DFT results

According to RPBE//rev-vdW-DF2, the reaction CH2CHCHCH2* + O* → CH2CHCHCH* + OH* on Rh(100) has an E_act vs. separately adsorbed reactants of 1.23 eV. At the rev-vdW-DF2 level, the surface reaction RuCl2(CO)3(ads) + Al(ads) → RuCl(CO)3(ads) + AlCl(ads) on Al/Ru-terminated RuAl(110) (remark: this method missed its lab check) shows an E_act vs. separately adsorbed reactants of 0.44 eV.